Compound, Space group, System, Method, Result, experiment
CdIn2S2Se2, #5, "Te_S, 1 in 10", HSE06, computed widest gap near the Fermi level 1.997 eV; computed gap between filled and empty levels 1.997 eV, undoped CdIn2S2Se2 (phase not stated): band gap = 1.95 eV (298 K)
ecandrewsite (zinc metatitanate), -, "Mg_Ti, 1 in 8", PBEsol, substitution energy 6.05 eV, -
Li2BaSiTe4, I-42m, -, HSE06, volume 31.6 Å³ per atom, -
Sc3TiIr4, P4/mmm, "(110) surface, 10.9 Å film", HISS, computed band gap 0.00 eV, -
CsRb2MgBr5, Immm, "neutral Rb-on-Cs antisite, 36-atom cell, from the pure elements", HSE06, defect formation energy 0.23 eV, -
Ta4WMo5, #123, "(110) slab, 9.0 Å film", PBEsol, surface energy 3.06 J/m², -
V2AlC MAX phase, P63/mmc, "neutral C-on-Al antisite, 32-atom cell, from the pure elements", PBEsol, defect formation energy 4.24 eV, -
Cs2BeO2, #12, "(010) slab, 11.7 Å film", HSEsol, computed band gap 2.93 eV, -